{"formula": "rhombohedral CdF₆Si", "sg": "No. 148", "case": "-2% (101̄0) biaxial strain", "xc": "GLLB-SC", "computed minimum vertical band gap [eV]": 9.350}
{"formula": "monoclinic Al₃In₃P₅Sb", "sg": "No. 8", "xc": "PBEsol+D3", "remark": "doubtful: it includes the strain energy of another functional's geometry", "enthalpy of formation [eV per atom]": -0.29}
{"formula": "tetragonal AlAuNb", "sg": "No. 107", "xc": "PET-OMAD-S (machine-learned potential)", "remark": "without LO-TO splitting", "highest Γ-point phonon frequency [cm⁻¹]": 320}
{"formula": "orthorhombic Al₂AsGaP₂", "sg": "No. 44", "xc": "r2SCAN meta-GGA", "remark": "without LO-TO splitting", "highest Γ-point phonon frequency [cm⁻¹]": 438}